Calculated properties

With vdW-DF3-opt2, we obtain for the Th2C (0001) surface (R-3m, No. 166) an E_surf of 0.85 J m-2. Calculations on GdCoAl5 (P4/mmm, No. 123) with r2SCAN+rVV10 yield a net magnetic moment μ of 0.00 μ_B/atom. Calculations on the Zr5Co4Ni (0 0 1) surface (P4/mmm, No. 123) with r2SCAN yield an E_surf of 2.10 J m-2. Calculations on BaSrRuO4 (I4mm, No. 107) with r2SCAN yield a shear modulus of elasticity of 67 GPa and an E-modulus of 173 GPa.